Computed values

amorphous InGaZnO4 of low density (5.24 g/cm³), O atom (neighbours Ga at 1.83 Å (which has 4 O), In at 2.05 Å (5 O), In at 2.18 Å (6 O)), defect-free, quenched sample 4, 1 eV broadening, energy scale calibrated to ZnO's measured peak by r2SCAN with half a core hole (remark: such values missed their lab check; a learned potential made the glass) → X-ray absorption onset E_onset at the O K edge (0.25 Mb criterion) 532.01 eV, centre of gravity of the oxygen K-edge X-ray absorption spectrum over 528–548 eV 538.47 eV, position of the 1st of 3 absorption peaks at the O K edge 536.4 eV, O K-edge absorption peak energy (2nd of 3 peaks) 538.5 eV, O K-edge XANES peak position (peak 3 of 3) 544.5 eV